First-principles data

When Ag2CdSnS4 (Pm) is calculated with r2SCAN+rVV10, the mean on site force constant (Ag) is 49 N/m, the mean on site force constant (Cd) is 105 N/m, the mean on site force constant (Sn) is 195 N/m and the mean on site force constant (S) is 122 N/m.
When orthorhombic Cs2Ni3Se4 (Fmmm) is calculated with r2SCAN+rVV10 and r2SCAN, the strongest infrared line is 85 cm-1, the strongest infrared line's intensity is 55.1 km/mol, the total infrared intensity is 195 km/mol and the highest polar longitudinal frequency is 302 cm-1.